Calculated properties

Calculations on Re substituting for In in orthorhombic LaInO3 in Pnma (25% Re) with r2SCAN meta-GGA yield a calculated largest eigenvalue gap in the neighborhood of the Fermi level of 2.058 eV and a calculated HOMO-LUMO gap of 0.665 eV.